{"formula": "tetragonal TiTaSn", "sg": "I4/mmm", "xc": "r2SCAN meta-GGA", "density of states N(E) averaged over approximately EF ± 0.2 eV [states/eV per atom]": 0.559}
{"formula": "monoclinic CoNi₂Sn₄", "sg": "C2/m", "case": "(001) face, 10.0 Å thick film", "xc": "HSE06 hybrid DFT", "density of states N(E) averaged over approximately EF ± 0.2 eV [states/eV per atom]": 0.332}
{"formula": "trigonal ScAl₂Si₂", "sg": "P-3m1", "case": "(11-20) face, 10.3 Å thick film", "xc": "r2SCAN meta-GGA", "density of states N(E) averaged over approximately EF ± 0.2 eV [states/eV per atom]": 0.344}
{"formula": "orthorhombic V₂WCr₃", "sg": "Cmmm", "case": "(100) face, 4.1 Å thick film", "xc": "r2SCAN meta-GGA", "density of states N(E) averaged over approximately EF ± 0.2 eV [states/eV per atom]": 1.357}
{"formula": "tetragonal MgIrGe", "sg": "P4/nmm", "case": "(100) face, 12.2 Å thick film", "xc": "HSE03", "density of states N(E) averaged over approximately EF ± 0.2 eV [states/eV per atom]": 0.389}
{"formula": "cubic Sc₂Ni₆B", "sg": "Fm-3m", "case": "(111) face, 13.0 Å thick film", "xc": "HSE06 hybrid DFT", "density of states N(E) averaged over approximately EF ± 0.2 eV [states/eV per atom]": 0.353}
{"formula": "TiCoNi₂Al₂", "case": "(010) film, ca. 12 Å thick, in the ordered crystal's own setting, outermost Al sites occupied by Cu", "xc": "DFT (PBEsol)", "density of states N(E) averaged over approximately EF ± 0.2 eV [states/eV per atom]": 0.673}
{"formula": "monoclinic Hf₅Zr₂N₂", "sg": "C2/m", "xc": "MS-PBEl", "density of states N(E) averaged over approximately EF ± 0.2 eV [states/eV per atom]": 0.890}
{"formula": "tetragonal Fe₄Pt₄Ni", "sg": "I4/mmm", "case": "(100) face, 8.1 Å thick film", "xc": "DFT (PBEsol)", "density of states N(E) averaged over approximately EF ± 0.2 eV [states/eV per atom]": 1.044, "spin polarization near EF [%]": -58.42, "maximum local spin moment [Bohr magnetons]": 2.981}
{"formula": "AgAuPdSn", "sg": "F-43m", "case": "(110) surface, 4.6 Å film", "xc": "r2SCAN meta-GGA", "remark": "doubtful", "density of states N(E) averaged over approximately EF ± 0.2 eV [states/eV per atom]": 0.425}
{"formula": "trigonal Y₂Pt₄InGa", "sg": "P-3m1", "xc": "HISS+SOC", "density of states N(E) averaged over approximately EF ± 0.2 eV [states/eV per atom]": 0.443}
{"formula": "NiAuSnSb", "case": "(11-20) film, about 10 Å thick (on the ordered crystal's own axes), with In for the outermost Sn", "xc": "SG4", "density of states N(E) averaged over approximately EF ± 0.2 eV [states/eV per atom]": 0.546}
{"formula": "tetragonal SrMgPt₂Sn", "sg": "I-4m2", "case": "(100) face, 6.5 Å thick film", "xc": "r2SCAN+D3(BJ)+SOC", "density of states N(E) averaged over approximately EF ± 0.2 eV [states/eV per atom]": 0.505}
{"formula": "tetragonal CaCo₂Si₂", "sg": "I4/mmm", "case": "(100) face, 5.8 Å thick film", "xc": "HSE06 hybrid DFT", "density of states N(E) averaged over approximately EF ± 0.2 eV [states/eV per atom]": 0.489}
{"formula": "PtNi2B", "sg": "Cmcm", "xc": "DFT-LDA", "density of states N(E) averaged over approximately EF ± 0.2 eV [states/eV per atom]": 0.576}
{"formula": "orthorhombic YZn₃", "sg": "Pnma", "case": "(001) face, 5.0 Å thick film", "xc": "HSE06 hybrid DFT", "density of states N(E) averaged over approximately EF ± 0.2 eV [states/eV per atom]": 0.726}